Task: estimate the PBE+D3 result for ZnAuInO4 [R3m] (on the lattice of ZnAuGaO4).
Answer: average DOS within approximately ±0.2 eV of the Fermi level 0.228 states/eV per atom

Q: What does GGA-PBE give for Cu1 Sb1 Se2 [#160]?
A: The average DOS within approximately ±0.2 eV of the Fermi level is 0.453 states/eV per atom and the mean Fermi velocity ⟨v_F⟩ is 3.677 10⁵ m/s.

Task: estimate the r²SCAN result for N1 Ti1 [#194].
Answer: average DOS within approximately ±0.2 eV of the Fermi level 0.485 states/eV per atom

Task: estimate the GGA-PBE result for Co3PtSi4 [R3].
Answer: average DOS within approximately ±0.2 eV of the Fermi level 0.436 states/eV per atom

Q: What does r²SCAN give for Ag1 Au2 Sn1 [#25] (+2.4% [010] uniaxial strain)?
A: The average DOS within approximately ±0.2 eV of the Fermi level is 0.278 states/eV per atom.

Task: estimate the GGA-PBE result for Mo1 Ti1 [#166] (at p = 6 GPa).
Answer: average DOS within approximately ±0.2 eV of the Fermi level 1.218 states/eV per atom and mean Fermi velocity ⟨v_F⟩ 4.236 10⁵ m/s

Q: What does GGA-PBE give for Ba2TiVS6 [P-3m1] (-1% biaxial strain in the (0001) plane) (remark: doubtful)?
A: The average DOS within approximately ±0.2 eV of the Fermi level is 0.339 states/eV per atom and the spin polarization near the Fermi level is 48.26 %.

Q: What does GGA-PBE give for Ir1 Mo1 [#166]?
A: The average DOS within approximately ±0.2 eV of the Fermi level is 0.796 states/eV per atom and the mean Fermi velocity ⟨v_F⟩ is 6.357 10⁵ m/s.

Task: estimate the GGA-PBEsol result for Bi1 Ga1 Ni2 [#31] (under uniaxial strain of +1.5% in the [001] direction, other dimensions fixed).
Answer: average DOS within approximately ±0.2 eV of the Fermi level 0.626 states/eV per atom

Q: What does GGA-PBEsol give for orthorhombic NiSi [#62] (+1.2% isotropic strain within the (001) plane)?
A: The average DOS within approximately ±0.2 eV of the Fermi level is 0.255 states/eV per atom, the strain energy per atom is 3.113 meV atom⁻¹ and the ⟨σ_∥⟩ (tension positive) is 3.484 GPa.

Q: What does r²SCAN give for TiTaNb2N4 [P3m1]?
A: The average DOS within approximately ±0.2 eV of the Fermi level is 0.266 states/eV per atom.

Task: estimate the GGA-PBEsol result for L21 MnFe2Si.
Answer: average DOS within approximately ±0.2 eV of the Fermi level 1.003 states/eV per atom, mean Fermi velocity ⟨v_F⟩ 1.307 10⁵ m/s, spin polarization near the Fermi level 98.06 %, elastic stiffness c11 289.3 GPa, elastic stiffness c12 253.0 GPa and elastic stiffness c44 185.3 GPa

Q: What does rVV10 give for TiNbN2 [P4/mmm]?
A: The average DOS within approximately ±0.2 eV of the Fermi level is 0.500 states/eV per atom and the mean Fermi velocity ⟨v_F⟩ is 7.370 10⁵ m/s.

Q: What does LDA give for Co4C2AsCl [P-6m2] (at 8 GPa)?
A: The average DOS within approximately ±0.2 eV of the Fermi level is 0.417 states/eV per atom.

Task: estimate the rVV10 result for C2 Ge2 Si3 Zr1 [#160] (remark: doubtful).
Answer: average DOS within approximately ±0.2 eV of the Fermi level 0.385 states/eV per atom

Task: estimate the GGA-PBE result for CuZn3O4 [P3m1].
Answer: average DOS within approximately ±0.2 eV of the Fermi level 0.415 states/eV per atom and largest local magnetic moment (spin contribution) 0.000 μ_B

Q: What does GGA-PBEsol give for LiAg2Sn [Fm-3m] (on the lattice of LiPd2Sn)?
A: The average DOS within approximately ±0.2 eV of the Fermi level is 0.203 states/eV per atom and the mean Fermi velocity ⟨v_F⟩ is 13.26 10⁵ m/s.

Task: estimate the GGA-PBEsol result for C1 N2 Ti2 V1 [#164] (remark: doubtful).
Answer: average DOS within approximately ±0.2 eV of the Fermi level 0.470 states/eV per atom

Task: estimate the GGA-PBE result for a sheet of SnSeTe.
Answer: average DOS within approximately ±0.2 eV of the Fermi level 0.630 states/eV per atom

Q: What does r²SCAN give for C1 Cr1 N1 Nb1 [#156] (in the NbWCN lattice) (remark: doubtful)?
A: The average DOS within approximately ±0.2 eV of the Fermi level is 0.170 states/eV per atom and the mean Fermi velocity ⟨v_F⟩ is 2.396 10⁵ m/s.

Q: What does GGA-PBEsol give for Au1 Bi1 S2 [#156]?
A: The average DOS within approximately ±0.2 eV of the Fermi level is 0.262 states/eV per atom and the mean Fermi velocity ⟨v_F⟩ is 5.236 10⁵ m/s.

Task: estimate the WC result for Hg1 Se1 Sn2 Te2 [#164] ((0001) in-plane biaxial strain of -1.5%, no out-of-plane cell relaxation).
Answer: average DOS within approximately ±0.2 eV of the Fermi level 0.376 states/eV per atom

Q: What does MS2 give for Co4 Ge1 Ni1 [#187]?
A: The average DOS within approximately ±0.2 eV of the Fermi level is 0.841 states/eV per atom, the spin polarization near the Fermi level is -49.27 % and the largest local magnetic moment (spin contribution) is 1.844 μ_B.

Task: estimate the r²SCAN result for B6 Y1 [#221] ((111) in-plane biaxial strain of +2.25%, no out-of-plane cell relaxation).
Answer: average DOS within approximately ±0.2 eV of the Fermi level 0.122 states/eV per atom, strain energy per atom 11.05 meV atom⁻¹ and ⟨σ_∥⟩ (tension positive) 7.954 GPa